When Co<sub>2</sub>PdPtNi<sub>2</sub> (space group No. 156) (under uniaxial strain of -0.8% in the [0001] direction) is calculated with r2SCAN+rVV10, the density of states within about 0.2 eV of the Fermi level is 1.015 states/eV per atom, the spin polarisation near the Fermi level is -71.54 % and the largest spin moment on one atom is 2.091 μB.